monoclinic Ag2CdGeS2Te2 [C2] / r²SCAN+rVV10 / formation energy -0.3 eV/atom
orthorhombic Ge2InY2 (130) surface [Cmmm] / r2SCAN / work function φ 4.0 eV
LaTiSbO6 [P312] / HSE06 / calculated band gap 4.8 eV
petedunnite (CaO6Si2Zn) / r²SCAN+U, at the ground state's structure / Ce(III) 5d level depth below EC (est.) 0.73 eV
Re2Al [I4/mmm] / r2SCAN / volume 14 Å3/atom
orthorhombic C2GaV5 [Immm] / r2SCAN / volume 11 Å3/atom
Sr7Mg16NiP16 [Cm] / PBEsol / calculated band gap 0.1 eV
monoclinic chromium diphosphide [C2/m] / r2SCAN / volume 13 Å3/atom
TmZr3 [P63/mmc] / r2SCAN (remark: 4f levels left out) / calculated band gap 0.0 eV
cubic nickel orthogermanate [Fd-3m] / r²SCANh / calculated band gap 3.6 eV
Zr2BeSi [P21/m] / r2SCAN / volume 17 Å3/atom
trigonal HfNZr [P3m1], V_N^0 center / r²SCAN with the RPA's correction / N vacancy formation energy with RPA correction 3.83 eV
monoclinic CaAl(HPO4)(PO4)·2H2O (001) surface [P21] / r²SCAN+rVV10 / surface energy γ 0.6 J/m^2
tetragonal BiCaMg [I4/mmm] / r²SCAN+rVV10 / modulus of rigidity 29 GPa / E 71 GPa
monoclinic tetraarsenic pentasulfide [P21/m] / HSE06 / calculated Eg (direct) 2.79 eV / calculated Eg^SOC 2.52 eV
B2 AlPt / r2SCAN / volume 14 Å3/atom
LaPd12B6 [Cmc21] / r2SCAN / theoretical density 9.58 g cm⁻³ / E_hull (compound itself excluded from the hull) 69 meV per atom / cohesive energy of the solid 5.09 eV/atom / density of states at the Fermi energy 0.31 per eV per atom
orthorhombic Ni2TbTh (001) surface [Amm2] / RPA, on RPBE's structures / E_ads^RPA(CO) -1.85 eV
tetragonal Bi3O2S3 [I4/mmm] / G0W0@r²SCAN / calculated G0W0 band gap 0.96 eV
Ca7FeNb8F48 [P-1] / r2SCAN / volume 17 Å3/atom
orthorhombic Ba4O10Sn3 [Cmce] / r2SCAN / K0 89 GPa
orthorhombic GeLi2MnO4 [Pmn21], V_O^0 center, O-rich limit / r²SCAN+U / formation enthalpy 4.5 eV
rhombohedral BiCu3Te3 [R-3] / HSE06 / HSE06 hole complexity factor 2.0 / HSE06 hole effective mass along the lightest direction 0.13 m₀ / maximum effective mass of holes over all directions with the HSE06 hybrid functional 1.23 m₀ / minimum same-k energy spacing between the topmost valence band and the next near the valence band maximum in HSE06 0.16 eV / assured p-type complexity factor at the HSE06 level 2.0 / assured hole density-of-states effective mass (HSE06) 0.29 m₀
monoclinic OSc4 [P2/m] / r2SCAN / modulus of rigidity 47 GPa / E 118 GPa
orthorhombic PdTiZr [Amm2] / r²SCAN+rVV10 / formation energy -0.4 eV/atom
CaIrZn2 [Pnma], (101) surface / r2SCAN (remark: on (101), next to Ir) / dissociation barrier of adsorbed CH4 (r2SCAN) 0.92 eV / energy barrier for dissociating gaseous CH4 on the surface (r²SCAN) 0.733 eV / E_ads(dissociated CH4, adjacent fragments, r2SCAN) 0.15 eV / r2SCAN saddle-point energy for CH4 dissociation 0.73 eV
cubic Ga4S4Si [Pa-3] / r2SCAN / formation energy -0.7 eV/atom
Nb5B6 [Cmmm], (010) surface / RPBE / RPBE-calculated oxygen adsorption energy ΔE_O* -1.822 eV
La3Co2Sn7 [Cmmm] / PBEsol / Wulff-averaged surface energy 0.96 J/m^2 / degree of flatness of the equilibrium particle shape 1.045 / Wulff shape elongation 1.05 / Wulff shape sphericity Ψ 0.93 / formation energy of a 5 nm nanoparticle -0.435 eV/atom
Chevrel-phase Mo3Se4 / r2SCAN / formation energy -0.6 eV/atom
triclinic Ga4O9Sr3 [P-1] / DD-RSH-CAM with spin-orbit coupling / calculated band gap 6.7 eV
rhombohedral CNTi2 (10-14) surface [R-3m] / PBEsol / surface energy γ 1.6 J/m^2